DFT results

compound, symmetry, case, functional, remark, result
MoO2F2* dissociation to MoO2F* + F* at the (110) surface of molybdenum, -, -, harmonic transition-state theory on optB88-vdW//rev-vdW-DF2, the same calculation in rev-vdW-DF2 missed its lab check on barriers; the saddle has no imaginary mode on a rigid slab; it probably has a faster way to split, "log10 kf(200 °C) in s⁻¹ 8.7; log10 kf(300 °C) in s⁻¹ 9.4; log10 kf(400 °C) in s⁻¹ 10.0; log10 of the reverse rate constant in s⁻¹ at 300 °C, per site at unit coverages 6.3; log10 of the reaction probability per incident gas molecule at 300 °C 0.0"
amorphous InGaZnO4 of low density (4.75 g/cm³), -, "7 O atoms (those within 4 Å of the defect) at interstitial H (charge -1; as H on metal; nearest metals Zn at 1.6 Å, Zn at 1.7 Å, Ga at 3.7 Å, In at 3.8 Å and Zn at 3.9 Å)", r²SCAN, "not checked against measurements; a learned potential made the glass; usually not the lowest form at this charge; includes a lasting rearrangement of the glass; without the cell's charged background, about 0.2 eV higher per unit of positive charge", average initial-state O 1s BE shift vs. the same atoms in the defect-free cell -0.05 eV
3C-SiC, F-43m, "Ge on Si's site, neutral, 1e20 defects/cm³", HSE06 (partly with r²SCAN force constants) + T-matrix and Boltzmann transport, the same calculation in r2SCAN missed its lab check, mean phonon-defect scattering rate τ⁻¹ at 2 THz from the mass perturbation VM alone 0.19 ns⁻¹; mean phonon-defect scattering rate τ⁻¹ at 3 THz from the mass perturbation VM alone 1.2 ns⁻¹; mean phonon-defect scattering rate τ⁻¹ at 4 THz from the mass perturbation VM alone 5.6 ns⁻¹; mean phonon-defect scattering rate τ⁻¹ at 6 THz from the mass perturbation VM alone 100 ns⁻¹; mean phonon-defect scattering rate τ⁻¹ at 8 THz from the mass perturbation VM alone 120 ns⁻¹; mean phonon-defect scattering rate τ⁻¹ at 12 THz from the mass perturbation VM alone 50 ns⁻¹
Si-H bond oxidation by aqueous HO2⁻ (SiGe cluster model Si(GeH3)2(OH)-H), -, "extra explicit H2O: 3, etchant: 1 mol/L, reaction type: multistep oxidation", ωB97M-V/SMD//B3LYP-D4, "this method missed its lab check; probably too high, as this functional overestimates saddles with a long O-O bond", "free energy of activation ΔG_act (25 °C, max. rise from reactants or any prior minimum) 70.0 kJ mol⁻¹; log10 of the per-bond transition state theory rate in s⁻¹ at 25 °C in 1 M etchant 0.5; log10 of the bimolecular Eyring rate constant per bond (L mol⁻¹ s⁻¹, 25 °C, dilute limit) 3.1"
Ru(0001) (clean surface), -, "reaction TiBr4 → TiBr3* + Br*, at a gas pressure of 10 Pa, in a 1.01 nm² simulation cell", transition-state theory on rev-vdW-DF2//r²SCAN+rVV10, this method missed its lab check on sticking probabilities; a higher saddle may lie on the way; other bonds change too; the adsorbed molecule has a nearly broken bond, "activation energy for reaction out of the adsorbed state from the Arrhenius equation at 250 °C 0.07 eV; log10 of the rate constant from the adsorbed state in s⁻¹ at 250 °C 12.0; log₁₀ of the forward reaction rate per surface site (s⁻¹) at 250 °C, back reaction ignored 4.1"
the gas-phase ligand exchange WO2Cl2 + AlI3 → WO2ClI + AlClI2, -, -, PBE0-D3(BJ)//ωB97X-D3(BJ), not checked against measurements, reaction enthalpy ΔHr (298 K) -3.7 kJ mol⁻¹
amorphous In-Zn mixed oxide with a molar In-to-Zn ratio of 1:3, -, metal with the most spin at an O vacancy (charge +1), r²SCAN, not checked against measurements; a learned potential made the glass; the isotropic part lacks core polarization; such forms are almost never the stable ones; most sites may ionize in a larger cell; some sites ionize in HSE06, isotropic ⁶⁷Zn hyperfine coupling (mean over 10 sites where that is Zn) 245 MHz; isotropic ⁶⁷Zn hyperfine coupling (lowest of 10 sites where that is Zn) 158 MHz; isotropic ⁶⁷Zn hyperfine coupling (highest of 10 sites where that is Zn) 320 MHz; scatter (1σ) of the isotropic ⁶⁷Zn hyperfine coupling (over 10 sites where that is Zn) 51 MHz
amorphous oxide with a metal composition of In:Ga:Zn = 5:1:3, -, "O atom (bonded to 1 Ga and 2 Zn; 2.44 Å from the defect) at interstitial H (charge -1; as H on metal; nearest metals Zn at 1.7 Å, Zn at 1.8 Å, Zn at 1.9 Å, In at 3.3 Å and In at 3.3 Å)", HSE06 on r²SCAN geometries, such values missed their lab check; a learned potential made the glass; usually not the lowest form at this charge, nuclear quadrupole coupling constant C_Q of ¹⁷O 3.66 MHz
"aminated monoclinic HfO2(001), with 3.8 bridging NH2 and 3.8 bridging OH per nm², after replacing 0.9 NH2 per nm² by Br", -, 1.05 nm² surface cell, r²SCAN+rVV10, "a rebuilt layer, which a real surface needn't reach; the starting surface has a lower form", "avg. Bader partial charge prior to modification, surface Hf binding 1 added Br 2.66 e; mean Bader charge of surface Hf bonded to 1 added Br, after modification 2.65 e; average initial length of the Hf–O back bonds left unbroken by the modification, for surface Hf atoms that bond to 1 added Br 2.086 Å; avg. Hf-O back bond length, modified surface, intact bonds, surface Hf with 1 added Br 2.098 Å"
gaseous HfMe, -, name: methylhafnium, PBE0-D3(BJ)//ωB97X-D3(BJ), not checked against measurements, IE_v 6.39 eV; adiabatic ionization energy (AIE) 6.34 eV; vertical electron affinity EA_v 0.20 eV
gas-phase dissociation Ti(NHMe)(OMe)3 → Ti(OMe)3 + NHMe, -, -, B2GP-PLYP-D3(BJ)//ωB97X-D3(BJ), not checked against measurements, 0 K bond dissociation energy 3.29 eV
β-Ga2O3 (C2/m) with H on 1.11% of the O sites (6.3×10²⁰ cm⁻³), -, "periodic array of neutral dopants, site beside 3 Ga (1 of them tetrahedral), at the undoped r2SCAN lattice, site symmetry m, no spin-orbit coupling", TASK on r²SCAN geometries, "not checked against measurements; another form is close in energy, and other methods may prefer it", "root-mean-square matrix element for electron scattering by dopants, multiplied by the cell volume, at wavevector transfer 0.56 Å⁻¹ and 0.92 eV from the band edge 170 eV Å³"
O-site N in amorphous In-Zn mixed oxide ([In]:[Zn] = 1:1), -, "EF = E_CBM, μ referenced to ½N2 and ½O2", DD-PBE0, "a learned potential made the glass; not checked against measurements, and a related check on crystals missed", SD of E_form over sites (charge state +1) 0.42 eV; SD of E_form over sites (charge state -1) 0.17 eV
an antiparallel bilayer of PtS2 sliding from AbC AcB to AbC BaC stacking, -, "sites lettered from the bottom, anions in capitals", r²SCAN+rVV10, not checked against measurements, change in the potential step ΔV = V(vacuum above) − V(vacuum below) -191.3 mV; switchable 2D polarization (half the absolute change in out-of-plane dipole moment per unit area) 0.847 pC/m; interlayer cohesive energy 19.62 meV/Å^2; sliding energy barrier 22.38 meV per unit cell; sliding energy barrier per unit area 2.078 meV/Å^2; maximum interlayer shear stress 518 MPa
the gas-phase reaction Si(CH3)3(OH) → Si(CH3)2(O) + CH4, -, -, transition-state theory on ωB97M(2)//PBE0-D3(BJ) with Lindemann falloff, the same calculation in ωB97M-V missed its lab check on main-group rates, "common logarithm of the gas-phase rate coefficient in s⁻¹ at 300 °C, N2 pressure 100 Pa -11.1"
interstitial H in amorphous In-Ga-Zn oxide (In:Ga:Zn = 1:2:1), -, 171-atom sample no. 8, HSE06 (relaxed in HSE06), a learned potential made the glass; not checked against measurements; the RPA puts such levels lower in energy, "(+1/-1) CTL below the CBM (minimum-energy site for each charge, hydridic H only at -1) -0.44 eV; CTL (+1/-1) depth from the CBM, most stable site at each charge -0.11 eV"